Calculated properties

r2SCAN meta-GGA predicts that Sc2MgZr2 (P-3m1) has an enthalpy of formation of 0.01 eV atom⁻¹.

r2SCAN meta-GGA gives Mn4Co2GeSi (P-4m2) an enthalpy of formation of -0.22 eV atom⁻¹.

r2SCAN meta-GGA predicts that ScVB4 (P6/mmm) has an enthalpy of formation of -0.88 eV atom⁻¹.

r2SCAN meta-GGA predicts that Zr2PdZn (P4/mmm) has an enthalpy of formation of -0.43 eV atom⁻¹.

r2SCAN meta-GGA predicts that NbFeRuGa (F-43m) has an enthalpy of formation of -0.31 eV atom⁻¹.

r2SCAN meta-GGA predicts that Al2(HPO3)3 (P63/m) has an enthalpy of formation of -2.23 eV atom⁻¹.

r2SCAN meta-GGA predicts that LaCuAu2 (C2/c) has an enthalpy of formation of -0.60 eV atom⁻¹.

r2SCAN+rVV10 gives CsKCeS3 (C2/c) an enthalpy of formation of -1.73 eV atom⁻¹.

r2SCAN meta-GGA predicts that Rh4ZnAl5 (P4/mmm) has an enthalpy of formation of -0.91 eV atom⁻¹.

r2SCAN meta-GGA predicts that Y2Rh2Si3 (Cmcm) has an enthalpy of formation of -1.01 eV atom⁻¹.

r2SCAN+rVV10 predicts that AlTe (Fmm2) has an enthalpy of formation of -0.44 eV atom⁻¹.

r2SCAN meta-GGA predicts that Ti5FeSn3 (Pbcm) has an enthalpy of formation of -0.37 eV atom⁻¹.